First-principles data

When an O atom (neighbours Zn at 1.87 Å (which has 3 O), Zn at 1.94 Å (4 O), Zn at 2.03 Å (4 O), Zn at 2.14 Å (4 O); 2.28 Å from the defect) at an O vacancy (charge +2; the missing O was bonded to 1 In and 2 Zn; nearest metals Zn at 2.1 Å, Zn at 2.1 Å, In at 2.5 Å, In at 3.4 Å and Zn at 3.5 Å) in In-Zn-O in the amorphous phase (In:Zn at. ratio 1:1) (1 eV broadening, energy scale calibrated to ZnO's measured peak) is calculated with r2SCAN with half a core hole (remark: such values missed their lab check; a learned potential made the glass), the X-ray absorption onset E_onset at the O K edge (0.25 Mb criterion) is 531.45 eV, the absorption-weighted mean photon energy ⟨E⟩ at the O K edge from 528 to 548 eV is 538.79 eV, the 1st peak energy in O K-XANES (of 3 peaks) is 535.1 eV, the O K-edge absorption peak energy (2nd of 3 peaks) is 540.4 eV and the energy of the 3rd of 3 absorption maxima at the oxygen K edge is 545.7 eV. When the aqueous conversion of [VO(H2PO4)(H2O)4]⁺ (distorted octahedral, doublet, ligand bound by 1 phosphoryl O, protonated at phosphoryl O ×2) to [VO(H2PO4)(H2O)3]⁺ (square pyramidal, doublet, ligand bound by 1 phosphoryl O, protonated at phosphoryl O ×2) (balanced by liquid water; ligand, in any protonation state: phosphate) is calculated with ωB97M-V/SMD//B3LYP-D4 with no outer waters (remark: not checked against measurements), the standard free energy change ΔG° at 25 °C is 7.3 kJ/mol. We ran B3LYP-D4/C-PCM on the first reaction intermediate in the H3O⁺-assisted hydrolytic scission of the Si–O linkage of SiF3–OSiH3 (modelling SiO2) in water (4 further explicit waters, etchant at 1 mol/L, associative path; at this point: adduct) and found that its interatomic distance r(Si-O) for the bond to the departing group is 1.659 Å. We ran r2SCAN+rVV10//rev-vdW-DF2 on Ru(chd)(CO)3 adsorbed on Ru(0001) precovered with 3.8 CO per nm² (1.59 nm² cell, chd: 1,3-cyclohexadiene) (remark: the same calculation in rev-vdW-DF2 missed its lab check on clean surfaces) and found that its adsorption energy E_ads (negative = bound) is -4.43 eV and its ΔE_ads relative to the clean surface (positive = weaker adsorption) is -0.04 eV. We ran HSE on Mo on Ga's site in β-Ga2O3 (C2/m) (on the Ga site with 6 O neighbours at a mean 2.00 Å, net spin 0 μB at charge +3 and 1 μB at charge +2, in a metastable form at charge +3) (remark: such energies were too low in their lab check) and found that its vertical emission energy for radiative electron capture at charge state +3 is 1.94 eV and its vertical optical ionization energy, electron to the conduction band, initial charge state +2 is 4.13 eV. We ran r²SCAN on an O atom (bonded to 2 In and 1 Ga; 3.48 Å from the defect) at interstitial H (charge +1; as a hydroxyl; nearest metals In at 2.6 Å, In at 2.8 Å, In at 2.8 Å, Ga at 3.3 Å and In at 3.6 Å) in amorphous In-Ga oxide (In:Ga = 2:1) (remark: not checked against measurements; a learned potential made the glass; without the cell's charged background, about 0.2 eV higher per unit of positive charge; with the core hole its sign may differ) and found that its initial-state O 1s core-level binding energy shift relative to the O average in the defect-free film is 0.17 eV and its initial-state chemical shift of the O 1s XPS binding energy from the same atom's defect-free value is -0.09 eV. When the La–Nb complex (La(Zr)–Nb(Zr)) in m-ZrO2 (charge +1, spin 1/2, about C1 symmetry, nucleus: Zr with 7 O at 2.03 to 2.51 Å, 2.51 Å from the atom with the most spin) is calculated with HSE (remark: a lower, rearranged state exists; the isotropic part is numerically unsure by about 3 MHz; the isotropic part lacks core polarization), the A(⁹¹Zr) principal value (smallest in magnitude) is 12.5 MHz, the A(⁹¹Zr) principal value (middle in magnitude) is 13.8 MHz and the zirconium-91 principal hyperfine coupling (largest in magnitude) is 15.6 MHz. We ran r²SCAN on an O atom (bonded to 2 In and 1 Ga; 3.78 Å from the defect) at an O vacancy holding two H (charge +2; as one H on metal and a hydroxyl; the missing O was bonded to 4 In; nearest metals In at 2.2 Å, In at 2.2 Å, In at 2.2 Å, In at 2.7 Å and In at 3.8 Å) in In-Ga-O in the amorphous phase (In:Ga at. ratio 3:1) (remark: such values missed their lab check; a learned potential made the glass) and found that its C_Q (e²qQ/h) of ¹⁷O is 5.39 MHz and its EFG asymmetry parameter η is 0.61. We ran transition-state theory on r2SCAN+rVV10 on the reaction CH3* → CH2* + H* (decomposition of an adsorbed fragment; the group's H moves to a surface P atom that is three or more bonds from its site, and its C atom bonds to a surface In atom that is two bonds from its site) at two bonded surface atoms (In-CH3 and P-H) on otherwise unpassivated InP(110) surface (1.47 nm² cell) (remark: this method missed its lab check on barriers) and found that its log10 of the rate constant in s⁻¹ at 400 °C is -8.0, its log10 of the rate constant in s⁻¹ at 550 °C is -4.2 and its log10 of the rate constant in s⁻¹ at 700 °C is -1.7. When Si at an interstitial site in zinc-blende ZnS (F-43m) (in the lowest form on its migration path) is calculated with r²SCAN (remark: a rival form or path lies close; not checked against measurements), the V_rel (q = 0) is 28.5 Å^3. When a Ga atom (bonded to 5 O; 3.90 Å from the defect) at interstitial H (charge -1; as H on metal; nearest metals Ga at 1.6 Å, Ga at 1.6 Å, Ga at 2.5 Å, Ga at 3.1 Å and Ga at 3.3 Å) in In-Ga-Zn oxide (amorphous, 1:4:1 metal atomic ratio) is calculated with r²SCAN (remark: not checked against measurements; a learned potential made the glass; usually not the lowest form at this charge; includes a lasting rearrangement of the glass; without the cell's charged background, about 0.2 eV higher per unit of positive charge; with the core hole its sign may differ), the initial-state Ga 1s core-level binding energy shift relative to the Ga average in the defect-free film is 0.18 eV and the initial-state chemical shift of the Ga 1s XPS binding energy from the same atom's defect-free value is 0.13 eV. We ran HSE on the P–vacancy complex (P(Ge)–V(Ge)) in zinc-blende Si0.5Ge0.5 (an ordered alloy, net spin 0 μB at charge +1 and 1 μB at charge 0, in a metastable form at charge 0) (remark: the same atoms are lower as another defect) and found that its configuration coordinate displacement ΔQ for the +1/0 transition is 4.09 amu^½ Å and its largest single-atom relaxation between charge states +1 and 0 is 0.30 Å.